Simulation summary

compound & symmetry & system & functional & remark & result \\
\hline
bare amorphous Al2O3 & - & top Al atom (originally bonded to 3 O) carrying 1 CF3COO (the surface has 1 H on its O atoms), 1.11 nm² cell & r2SCAN+rVV10 & one patch of a glass that a learned potential made & Bader net atomic charge (NAC) of Al 2.58 e; net Bader charge of all ligands -0.90 e; outward shift of the Al atom 0.13 angstrom; shortest surface bond of the Al atom 1.71 angstrom; number of unbroken bonds between the Al atom and the surface 3 \\
AlN(0001), with three F for every four top Al atoms & - & top Al atom (originally bonded to 3 N and 3 F), periodic surface cell, 1.33 nm² in area & r2SCAN+rVV10 & the polar slab has an unscreened field & Bader net atomic charge (NAC) of Al 2.57 e; shortest surface bond of the Al atom 1.96 angstrom \\
ordered PbZr$_{0.5}$Ti$_{0.5}$O$_3$ & R3m & Al incorporated on the Zr sublattice (Al$_\text{Zr}$) & DFT-r2SCAN & - & aluminum Bader net charge at a total defect charge of +1 2.58 e; aluminum Bader net charge at a total defect charge of -1 2.59 e \\
amorphous AlOF & - & top Al atom (originally bonded to 4 F and 2 O) carrying 1 H (the surface has 1 F fewer), reconstructed surface, 1.39 nm² cell & r2SCAN+rVV10 & one site of one small amorphous model & Bader net atomic charge (NAC) of Al 2.54 e; outward shift of the Al atom 0.03 angstrom; shortest surface bond of the Al atom 1.84 angstrom; number of unbroken bonds between the Al atom and the surface 5 \\
Al on Ti's site in a stack of monoclinic HfO2(010) between TiN(001) electrodes & - & in the electrode's outer plane at interface 1, at a site bonded to 5 N + 1 O, 9.4×10¹³ per cm² & DFT-PBEsol & one site in one model & Bader effective charge of the Al atom (negative = electrons gained) 2.48 e \\
α-AlF3(01-12) with one added AlF3 unit & - & added Al atom (originally bonded to 5 F) carrying 2 CO, 1.92 nm² cell & r2SCAN+rVV10 & a state may be metastable & Bader net atomic charge (NAC) of Al 2.61 e; net Bader charge of all ligands 0.01 e; outward shift of the Al atom 0.38 angstrom; shortest surface bond of the Al atom 1.76 angstrom; number of unbroken bonds between the Al atom and the surface 2 \\
ferroelectric lithium niobate & - & Al incorporated on the Li sublattice (Al$_\text{Li}$) & DFT-r2SCAN & - & aluminum Bader net charge at a total defect charge of +2 2.60 e \\
Al on N's site in a stack of monoclinic ZrO2(010) between TiN(001) electrodes & - & 2.4 Å from the electrode's outer plane at interface 1, at a site bonded to 5 Ti, 9.2×10¹³ per cm² & LAK & one site in one model; the defect moves or rebonds away from this site; includes another atom's leaving its site & Bader effective charge of the Al atom (negative = electrons gained) 2.54 e \\
Al_Ti substitutional defect in the Ti$_3$AlC(001)/m-HfO$_2$(001)/Ti$_3$AlC(001) heterostructure & - & electrode surface layer at interface 1, site coordination 4 Al + 1 C + 1 O, 7.5×10¹³/cm² & DFT-HSE06 & one site in one model; run without spin; unstable Bader basins & Bader effective charge of the Al atom (negative = electrons gained) 1.53 e \\
substitutional Al at the Ta site in an amorphous HfO$_2$ stack between TaN(001) electrodes with 4.8 extra O/nm² & - & outermost electrode layer at interface 1, site coordinated by 5 N + 1 O, 8.0×10¹³ cm⁻² & DFT-HSE06 & one site in one model & Bader effective charge of the Al atom (negative = electrons gained) 2.52 e \\
Al on Pt's site in a stack of amorphous HfO2 between Pt(111) electrodes & - & in the electrode's outer plane at interface 1, at a site bonded to 1 O + 9 Pt, 9.9×10¹³ per cm² & DFT-HSE06 & one site in one model; run without spin & Bader effective charge of the Al atom (negative = electrons gained) 2.29 e \\
Al-substituted Ti site in an a-Al$_2$O$_3$ layer stack contacted by TiN(001) electrodes & - & outermost electrode layer at interface 1, site coordinated by 5 N + 1 O, 8.6×10¹³ cm⁻² & DFT-PBEsol & one site in one model & Bader effective charge of the Al atom (negative = electrons gained) 2.48 e \\